Calculated properties

Task: estimate the RPBE result for O at the coincidence interface of Mo(110) with Ru(0001) (one solute atom per 1.05 nm², matched at 15:16 surface cells, rotated by 24.7°, Ru strained by 3% and 0.9%) (remark: the same calculation in r2SCAN missed its lab check; an idealized interface, with no sites tried inside the Ru).
Answer: Rice-Wang embrittlement energy per solute atom, signed negative for embrittlers and positive for cohesion enhancers, solute ending up on the Ru fracture surface -2.01 eV

Q: What does PBEsol give for interstitial B at the (114)[1-10] symmetric tilt grain boundary in C11b MoSi2 (one solute atom per 0.81 nm²) (remark: not checked against measurements; the fracture surfaces are metastable)?
A: The ΔW_sep per solute atom (Rice-Wang), solute at the most stable site of either fracture surface, negative for embrittlement is -0.59 eV.

Task: estimate the PBEsol result for Si solute at the (11-21)[1-100] symmetrical tilt grain boundary in hcp Ru (0.84 nm² per solute atom) (remark: only its sign in r2SCAN was checked against measurements).
Answer: ΔW_sep per solute atom (Rice-Wang), solute at the most stable site of either fracture surface, negative for embrittlement -1.23 eV

Q: What does r2SCAN give for S in place of an interfacial Al atom in the Al₃Sc(111)/Ru(0001) coincidence cell (interfacial solute density of one atom per 0.87 nm², 3:13 surface cells in coincidence at 16.1°, ruthenium layer strained by 2.7% and 2.7%) (remark: this method missed its lab check; an idealized interface, with no sites tried inside the Ru; the two sides sheared, so it depends on the coverage; the conductor would break within itself first)?
A: The Rice-Wang strengthening energy per solute atom (positive = strengthening, negative = embrittling), solute remaining on the Al₃Sc surface is -0.87 eV and the segregation-induced change in W_sep per unit area (solute staying on the Al₃Sc fracture surface) is -0.16 J/m2.

Task: estimate the RPBE result for fcc Ir Σ3(111)[1-10] symmetrical tilt grain boundary with S solute (0.77 nm² per solute atom) (remark: only its sign in r2SCAN was checked against measurements).
Answer: Rice-Wang change in work of separation per solute atom, solute left in its as-cleaved position (negative if embrittling) -2.87 eV

Task: estimate the RPBE result for phosphorus substituted for titanium at the (131) twin boundary in C54-structured TiSi₂ (area per solute 0.73 nm², axis convention a < b < c) (remark: not checked against measurements).
Answer: Rice-Wang change in work of separation per solute atom, solute left in its as-cleaved position (negative if embrittling) -1.46 eV

Q: What does r2SCAN give for N at the coincidence interface of Mo(110) with N-terminated TiN(111) (one solute per 0.98 nm² of interface, lattice-matched at 14:13 surface cells with a 0.8° twist, mismatch strain of 0.2% and -2.7% taken up by TiN) (remark: this method missed its lab check; an idealized interface, with no sites tried inside the TiN; the fracture surfaces are metastable)?
A: The Rice-Wang embrittlement energy per solute atom, signed negative for embrittlers and positive for cohesion enhancers, solute ending up on the Mo fracture surface is -1.00 eV and the change in work of separation per unit area (solute on the Mo fracture surface) is -0.16 J/m2.

Q: What does PBEsol give for C segregated to the coincidence interface between Ru(0001) and Si-terminated 3C-SiC(111) (one solute per 0.76 nm² of interface, lattice-matched at 4:3 surface cells with a 30° twist, mismatch strain of 1.4% and 1.4% taken up by SiC) (remark: the same calculation in r2SCAN missed its lab check; an idealized interface, with no sites tried inside the SiC; includes a transfer of charge that parted faces wouldn't have)?
A: The Rice-Wang strengthening energy per solute atom (positive = strengthening, negative = embrittling), solute remaining on the SiC surface is -0.62 eV.

Task: estimate the PBEsol result for S at the Σ9 (221)[1-10] symmetric tilt grain boundary in bcc Mo (one solute atom per 0.89 nm²) (remark: only its sign in r2SCAN was checked against measurements).
Answer: ΔW_sep per solute atom (Rice-Wang), solute at the most stable site of either fracture surface, negative for embrittlement -1.54 eV

Q: What does r2SCAN give for Y substituting for Al at the (01-12) twin boundary in corundum Al2O3 (charge 0, one solute atom per 0.98 nm²) (remark: not checked against measurements)?
A: The ΔW_sep per solute atom (Rice-Wang), solute at the most stable site of either fracture surface, negative for embrittlement is -1.26 eV, the work of separation with solute minus that without, per area (solute at the most stable site of either fracture surface) is -0.21 J/m2 and the solute segregation energy to the free surface of Al₂O₃, substitutional bulk reference, most favourable site on either fracture surface (negative favours segregation) is -2.51 eV.

Q: What does RPBE give for Ti substituted for Al at the (211) twin boundary of θ-phase CuAl₂ (0.74 nm² per solute atom) (remark: not checked against measurements)?
A: The Rice-Wang change in work of separation per solute atom, solute left in its as-cleaved position (negative if embrittling) is 1.11 eV.

Q: What does r2SCAN give for Au at the Σ9 (221)[1-10] symmetric tilt grain boundary in fcc Cu (one solute atom per 0.77 nm²) (remark: only its sign was checked against measurements)?
A: The Rice-Wang change in work of separation per solute atom, solute left in its as-cleaved position (negative if embrittling) is -0.32 eV and the W_sep(segregated) − W_sep(clean), as-cleaved solute position is -0.07 J/m2.

Task: estimate the PBEsol result for F segregated at the Σ9 (114)[1-10] symmetric tilt grain boundary in bcc W (0.85 nm² per solute atom) (remark: only its sign in r2SCAN was checked against measurements).
Answer: Rice-Wang change in work of separation per solute atom, solute left in its as-cleaved position (negative if embrittling) -3.72 eV

Task: estimate the RPBE result for Al substituting for Co at the coincidence interface of Si-terminated CoSi2(111) with β-Si3N4(0001) (one solute per 0.49 nm² of interface, lattice-matched at 4:1 surface cells with a 0° twist, mismatch strain of -1.2% and -1.2% taken up by Si₃N₄) (remark: the same calculation in r2SCAN missed its lab check; an idealized interface, with no sites tried inside the Si3N4; the fracture surfaces are metastable).
Answer: Rice-Wang strengthening energy per solute atom (positive = strengthening, negative = embrittling), solute remaining on the CoSi₂ surface -0.37 eV

Q: What does RPBE give for H at the coincidence interface of Ru(0001) with N-terminated wurtzite AlN(000-1) (one solute atom per 0.76 nm², matched at 4:3 surface cells, rotated by 30°, AlN strained by 0.5% and 0.5%) (remark: the same calculation in r2SCAN missed its lab check; an idealized interface, with no sites tried inside the AlN; includes a transfer of charge that parted faces wouldn't have)?
A: The Rice-Wang strengthening energy per solute atom (positive = strengthening, negative = embrittling), solute remaining on the AlN surface is -2.72 eV.

Q: What does PBEsol give for O_i at the Σ5 (310)[001] STGB of CsCl-type IrAl (0.85 nm² per solute atom) (remark: not checked against measurements)?
A: The ΔW_sep per solute atom (Rice-Wang), solute at the most stable site of either fracture surface, negative for embrittlement is -1.25 eV.